DFT results

According to r²SCAN, the barium calcium gallium oxide Ba5CaGa2O2 (space group No. 139) has an energy of formation of -1.31 eV per atom.

At the r²SCAN level, Sn2SeS (space group No. 12) shows an energy of formation of -0.40 eV per atom.

At the SCAN level, KAgO2 (space group Pmmm) shows an energy of formation of -0.87 eV per atom.

According to HSE, AgSO3 (space group P21/m) has an energy of formation of -0.48 eV per atom.